Calculated properties

Q: What does r²SCAN+rVV10 give for C9H10BrNO4S in P-1?
A: The electron effective mass is 6.50 m_e.

Task: estimate the HSE result for InSbS3 in Pnma.
Answer: theoretical least direct gap 2.28 eV, theoretical band gap with spin-orbit coupling 2.10 eV and theoretical least direct gap with spin-orbit coupling 2.24 eV

Q: What does r²SCAN give for Ba2Au3Zn4Ga in P-4m2?
A: The reflectance (450 nm) is 65 %, the reflectance (550 nm) is 66 %, the reflectance (633 nm) is 67 % and the reflectance (650 nm) is 67 %.

Q: What does r²SCAN give for Pd2Cu5Zn in Pbam?
A: The mean Bader basin volume (Pd) is 15.9 Å³, the mean Bader basin volume (Cu) is 11.5 Å³ and the mean Bader basin volume (Zn) is 11.2 Å³.